Compound, Symmetry, System, Functional, Conduction-band effective mass [m_0]
monoclinic ordered Hg0.125Zn0.875Se0.125Te0.875, Pm, +1% [001] uniaxial strain, DFT-r2SCAN, 0.12
orthorhombic SnPbO2, Cmc2_1, "(001) biaxial strain, ε = +3%", rev-vdW-DF2, 0.28